Calculated properties

Compound  Case  Method  Remark  Change in adsorption energy from the clean surface (positive if weaker) [eV]
CH₃CH₂I adsorbed on Ru(0001) precovered with 2.9 tmm per nm²  1.02 nm² cell, tmm: trimethylenemethane  RPBE//rev-vdW-DF2  the same calculation in rev-vdW-DF2 missed its lab check on clean surfaces; it binds differently on the clean surface  0.58
Al(CH3)3 adsorbed on Al-terminated RuAl(100) precovered with 2.5 Me-amd per nm²  1.61 nm² cell, Me-amd: N,N'-dimethylacetamidinate  rev-vdW-DF2  this method missed its lab check on clean surfaces; the clean surface's cell may differ in width  0.48
N(CH3)2 adsorbed on Mo(321) precovered with 7.2 C per nm²  1.67 nm² cell  r²SCAN+rVV10//rev-vdW-DF2  the same calculation in rev-vdW-DF2 missed its lab check on clean surfaces; the surface itself rearranges; the clean surface's cell may differ in width  -0.38
BH3 adsorbed on Ir(211) precovered with 14.6 F per nm²  1.09 nm² cell  optB88-vdW//rev-vdW-DF2  the same calculation in rev-vdW-DF2 missed its lab check on clean surfaces; the layer rearranges into a higher form than its reference, and a lower one may exist; an adsorbed state may be short-lived; the layer has a lower arrangement that the search missed  0.77
adsorbed CHOH on Rh(111) (cyclopentadienyl precoverage 1.3 nm⁻²)  slab cell with a surface area of 1.57 nm²  optB88-vdW//rev-vdW-DF2  the same calculation in rev-vdW-DF2 missed its lab check on clean surfaces; the clean surface's cell may differ in width  -0.01
MoO₂Cl₂ adsorbed on Si-terminated Mo₃Si(110) with 8.9 × 10¹⁴ atoms/cm² of predeposited Si  slab cell with a surface area of 1.35 nm²  r²SCAN+rVV10//rev-vdW-DF2  the same calculation in rev-vdW-DF2 missed its lab check on clean surfaces; an adsorbed state may be short-lived; it may split as it lands  0.20